Compound & System & Method & Remark & Electron-impact total ionization cross section (TICS) at 50 eV [Å²] & Electron-impact total ionization cross section (TICS) at 70 eV [Å²] & Electron-impact total ionization cross section (TICS) at 100 eV [Å²] & Electron-impact total ionization cross section (TICS) at 200 eV [Å²] & Electron-impact total ionization cross section (TICS) at 500 eV [Å²] & Electron-impact total ionization cross section (TICS) at 1000 eV [Å²] \\
\hline
gaseous TiCl(NMe2)2 & name: chlorobis(dimethylamido)titanium & binary-encounter-Bethe (BEB) theory on Hartree-Fock orbitals with an ωB97M-V threshold & not checked against measurements; Hartree-Fock's electronic state may differ from DFT's & 20.4 & 21.8 & 21.3 & 17.0 & 10.1 & 6.11 \\
gaseous ZrF(OH)2 & name: fluorodihydroxozirconium & binary-encounter-Bethe (BEB) theory on Hartree-Fock orbitals with an ωB97M-V threshold & not checked against measurements; Hartree-Fock's electronic state may differ from DFT's & 7.58 & 8.43 & 8.63 & 7.42 & 4.67 & 2.91 \\
gaseous RhCp(C2Me2)(CO) & name: (2-butyne)(carbonyl)(cyclopentadienyl)rhodium & binary-encounter-Bethe (BEB) theory on Hartree-Fock orbitals with an ωB97M-V threshold & not checked against measurements; Hartree-Fock's electronic state may differ from DFT's & 26.2 & 28.0 & 27.6 & 22.3 & 13.3 & 8.12 \\
gaseous OsCp & name: (cyclopentadienyl)osmium & binary-encounter-Bethe (BEB) theory on Hartree-Fock orbitals with an ωB97M-V threshold & not checked against measurements; Hartree-Fock's electronic state may differ from DFT's; a structure keeps a stray imaginary mode & 16.6 & 17.2 & 16.5 & 12.9 & 7.57 & 4.59 \\